Calculated properties

compound & case & method & remark & result \\
\hline
α-cristobalite SiO2(101) surface with 2.4 OSi(CH3)3 and 2.4 OH groups per nm² & surface O atom (bonded to H and Si, and to Hf of the adsorbate; 3.4 Å below the adsorbate-free surface's top heavy atom) beside intact adsorbed HfCl4, adsorption density 0.61 nm⁻² & HSE06 ΔSCF on r2SCAN+rVV10 geometries & its lab check passed, but had no case like this; one of several forms of this termination & EB(O 1s) (adsorbate-free surface E_vac = 0, calibrated to one experimental line) 538.90 eV; O 1s BE shift from the substrate signal 1.67 eV \\
adsorbate-free Cu (111) facet & O atom (in O3Ru; bonded to Ru, and to 3 Cu of the surface; one of 2 alike) of the adsorbed product of the step RuO4 → RuO3* + O*, adsorption density 1.14 nm⁻² & r2SCAN ΔSCF on r2SCAN+rVV10 geometries & its lab check passed, but had no case like this; the product may have lower forms & BE(O 1s) relative to the Fermi edge with single-line experimental calibration 529.66 eV \\
adsorbate-free Mo (110) facet & O atom (in C5MoO5; bonded to C; one of 2 alike) of the adsorbed product of the step Mo(CO)6 → Mo(CO)5* + CO*, adsorption density 0.89 nm⁻² & RPBE ΔSCF on r2SCAN+rVV10 geometries & its lab check passed, but had no case like this; the product may have lower forms & BE(O 1s) relative to the Fermi edge with single-line experimental calibration 532.36 eV \\
pristine RuAl (110) facet & O atom (bonded to C; one of 3 alike) of intact adsorbed dicobalt hexacarbonyl tert-butylacetylene, adsorption density 1.00 nm⁻² & RPBE ΔSCF on r2SCAN+rVV10 geometries & its lab check passed, but had no case like this; at best metastable, as a reacted form is lower & BE(O 1s) relative to the Fermi edge with single-line experimental calibration 532.78 eV \\
a-Al2O3 functionalized with OH at 7.2 groups/nm² & surface O atom (bonded to 3 Al, and to Mg of the adsorbate; 2.6 Å below the adsorbate-free surface's top heavy atom; one of 2 alike) beside intact adsorbed MgCp2, adsorption density 0.90 nm⁻² & r2SCAN ΔSCF on r2SCAN+rVV10 geometries & its lab check passed, but had no case like this; one small patch, and a learned potential made the glass; the surface is metastable, as it has a lower form; partly dissociated, with a bond stretched by over 18%; a bond of the surface opens & EB(O 1s) (adsorbate-free surface E_vac = 0, calibrated to one experimental line) 535.85 eV; O 1s BE shift from the substrate signal -0.18 eV; initial-state O 1s chemical shift referenced to the substrate signal -0.12 eV; O 1s core-level shift from the substrate line (final-state part only) -0.06 eV \\
H–Si(100)(2×1) with one Si–H bond per dimer atom & O atom (in C3CoNO4; bonded to C; one of 3 alike) of reacted Co(CO)3(NO) (inserted into a surface Si-Si bond), adsorption density 0.85 nm⁻² & HSE06 ΔSCF on r2SCAN+rVV10 geometries & its lab check passed, but had no case like this; other products may be lower; less sure, as electrons probably drifted into a level that the hole pulls down & EB(O 1s) (adsorbate-free surface E_vac = 0, calibrated to one experimental line) 538.33 eV \\
bare m-ZrO2(-111) surface & surface O atom (bonded to 3 Zr, and to Mo of the adsorbate; 1.2 Å below the adsorbate-free surface's top heavy atom) beside the adsorbed product of the step MoO2Cl2 → MoO2Cl* + Cl*, adsorption density 0.75 nm⁻² & PBEsol ΔSCF on r2SCAN+rVV10 geometries & its lab check passed, but had no case like this; the product may have lower forms & EB(O 1s) (adsorbate-free surface E_vac = 0, calibrated to one experimental line) 535.45 eV; O 1s BE shift from the substrate signal 0.11 eV \\
β-Si3N4(0001) slab terminated by 6.0 NH2 and 6.0 NH per square nanometer of surface & O atom (in C8H8O2Ru; bonded to C; one of 2 alike) of the adsorbed product of the step Ru(chd)(CO)3 → Ru(chd)(CO)2* + CO (chd = 1,3-cyclohexadiene), adsorption density 0.67 nm⁻² & r2SCAN ΔSCF on r2SCAN+rVV10 geometries & its lab check passed, but had no case like this; the product may have lower forms & EB(O 1s) (adsorbate-free surface E_vac = 0, calibrated to one experimental line) 536.75 eV \\
Ir(111), with a quarter layer of O in fcc hollows (2×2) & O atom (bonded to C and Si, and to Ir of the surface) of intact adsorbed SiMe3(OMe), coverage 0.98 per nm² & RPBE ΔSCF on r2SCAN+rVV10 geometries & its lab check passed, but had no case like this; a bond of the surface opens & BE(O 1s) relative to the Fermi edge with single-line experimental calibration 531.72 eV \\
hydroxylated monoclinic HfO2(-111) surface (2.3 terminal OH/nm², 2.3 bridging OH/nm²) & O atom (bonded to C and Si, and to Hf of the surface; one of 2 alike) of intact adsorbed SiPh(OMe)3, adsorption density 0.76 nm⁻² & r2SCAN ΔSCF on r2SCAN+rVV10 geometries & its lab check passed, but had no case like this & EB(O 1s) (adsorbate-free surface E_vac = 0, calibrated to one experimental line) 537.61 eV; O 1s BE shift from the substrate signal 2.41 eV; initial-state O 1s chemical shift referenced to the substrate signal 1.44 eV; O 1s core-level shift from the substrate line (final-state part only) 0.97 eV \\
bare amorphous InGaZnO4 & surface O atom (bonded to Ga, and to Si of the adsorbate; 0.2 Å below the adsorbate-free surface's top heavy atom) beside reacted SiH3(NiPr2) (split into C6H16NSi (on Ga and O) and H (on Zn)), coverage 0.86 per nm² & r2SCAN ΔSCF on r2SCAN+rVV10 geometries & its lab check passed, but had no case like this; one small patch, and a learned potential made the glass; other products may be lower & EB(O 1s) (adsorbate-free surface E_vac = 0, calibrated to one experimental line) 537.20 eV; O 1s BE shift from the substrate signal 1.16 eV; initial-state O 1s chemical shift referenced to the substrate signal 0.21 eV; O 1s core-level shift from the substrate line (final-state part only) 0.95 eV \\
fluorinated bixbyite In2O3(111), with 3.4 bridging F per nm² & surface O atom (bonded to 4 In; 2.2 Å below the surface's top heavy atom; one of 3 alike) & HSE06 ΔSCF on r2SCAN+rVV10 geometries & its lab check passed, but had no case like this & EB(O 1s) (E_vac = 0, calibrated to one experimental line) 535.07 eV; O 1s BE shift from the substrate signal -0.29 eV \\
adsorbate-free W (110) facet & O atom (bonded to H and C, and to W of the surface) of intact adsorbed EtOH, adsorption density 0.88 nm⁻² & RPBE ΔSCF on r2SCAN+rVV10 geometries & its lab check passed, but had no case like this & BE(O 1s) relative to the Fermi edge with single-line experimental calibration 533.53 eV \\
Ru(0001) slab with an ordered (2×2) overlayer of O adatoms in threefold hcp positions (¼ monolayer) & O atom (in C5O5W; bonded to C, and to Ru of the surface; one of 2 alike) of reacted W(CO)6 (split into C5O5W (on Ru) and CO (on Ru)), adsorption density 0.99 nm⁻² & r2SCAN ΔSCF on r2SCAN+rVV10 geometries & its lab check passed, but had no case like this; other products may be lower & BE(O 1s) relative to the Fermi edge with single-line experimental calibration 531.33 eV \\
O-terminated TiN(111) (1 ML of O on the sites of the next N layer, with H on one third of the O atoms) & surface O atom (bonded to 3 Ti; accepting an H bond from N; 0.1 Å below the adsorbate-free surface's top heavy atom) beside reacted HNMe2 (turned into C2H8N (with H from the slab, with no bond to the surface)), adsorption density 1.08 nm⁻² & PBEsol ΔSCF on r2SCAN+rVV10 geometries & its lab check passed, but had no case like this; an idealized termination; other products may be lower; the hole is probably overscreened in this small cell & BE(O 1s) relative to the Fermi edge with single-line experimental calibration 530.46 eV \\
amorphous HfO2 between Ti3AlC(001) electrodes & O atom (bonded to 1 Al at 1.84 Å, 1 Hf at 1.95 Å and 1 Ti at 2.07 Å; 1.3 Å outside the electrode's outer plane) in a stack & LAK ΔSCF on r2SCAN geometries & atoms' shifts narrowly missed their lab check; one small model of the interface; the stack's own moments are left out; the oxide's binding energies are probably too high & O 1s XPS peak position in binding energy (EF = 0, calibrated to one measured peak) 530.74 eV \\